At the r2SCAN+rVV10 level, the reaction [CH3O3S]* + Ru(tmm)(CO)3 → [CH3O3S]Ru(tmm)(CO)2* + CO (Ru(tmm)(CO)3 = tricarbonyl(trimethylenemethane)ruthenium) at a full inhibitor layer of methanesulfonic acid (bound by MeSO3H + OH* → CH3SO3* + H2O; 3.4 per nm²), less one molecule per cell, on amorphous SiO2 surface with an OH density of 4.1 nm⁻² (supercell area of 1.45 nm²) (remark: an unconfirmed saddle; one patch of a glass that a learned potential made; the slab has a lower form) shows a Bader charge of the reacting O atom at the transition state of -1.38 e, a Bader charge of the reacting Ru atom at the transition state of 0.87 e and a Bader charge of the reacting C atom at the transition state of 1.19 e.